Computed values

Within HSE, CuV<sub>7</sub> in I4/mmm is found to have a calculated E<sub>g</sub> of 0.0 eV. CuAgIrBr6 in R3 was studied in rVV10, where its calculated E<sub>g</sub> equals 0.0 eV. C<sub>14</sub>H<sub>10</sub>N<sub>4</sub>S<sub>4</sub> in C2/m (-3.6% axial strain along [001] at fixed cross-section) was studied in HISS, where its calculated E<sub>g</sub> equals 0.0 eV. C<sub>6</sub>H<sub>11</sub>NSe<sub>5</sub> in P1 (at 6 GPa) was studied in TPSSh, where its calculated E<sub>g</sub> equals 1.8 eV. C15 TiCo2 in Fd-3m was studied in HSE, where its calculated E<sub>g</sub> equals 0.0 eV. Within HSE, Sc<sub>3</sub>B<sub>2</sub>N<sub>5</sub> in I-4m2 is found to have a calculated E<sub>g</sub> of 1.8 eV. Within HSE, LaMg<sub>2</sub>As<sub>2</sub> in P-3m1 ((0001) biaxial strain, ε = +4.5%) is found to have a calculated E<sub>g</sub> of 0.0 eV. Within MS-PBEl, VCu2Ge in I4/mmm (+2% uniaxial strain along [110]) is found to have a calculated E<sub>g</sub> of 0.0 eV. Al<sub>2</sub>Mn<sub>3</sub>PdZr<sub>2</sub> in P3m1 ((10-10) biaxial strain, ε = -0.8%) was studied in HSE, where its calculated E<sub>g</sub> equals 0.0 eV. Within HSE, PbAlZn<sub>4</sub>Y<sub>4</sub> in P4/m (-2.4% biaxial strain in (100), no Poisson relaxation) is found to have a calculated E<sub>g</sub> of 0.0 eV. Within PBEsol+D3(BJ), ZnSnS<sub>2</sub> in P3m1 is found to have a calculated E<sub>g</sub> of 0.0 eV. Within GGA-PBEsol, Co<sub>2</sub>RuGeSi<sub>2</sub> in Amm2 (-1% [001] uniaxial strain) is found to have a calculated E<sub>g</sub> of 0.0 eV. Within r²SCAN, CoRh<sub>3</sub>Ru<sub>4</sub> in Pm ((001) biaxial strain, ε = -0.8%) is found to have a calculated E<sub>g</sub> of 0.0 eV. Within HSE03, Mg2ZnS2Te in P3m1 (on the lattice of Mg2SnS2Te) is found to have a calculated E<sub>g</sub> of 0.3 eV. Cs2MoOBr5 in I4mm was studied in GGA-PBEsol, where its calculated E<sub>g</sub> equals 0.5 eV. LiS in Fm-3m was studied in GGA-PBEsol, where its calculated E<sub>g</sub> equals 0.0 eV.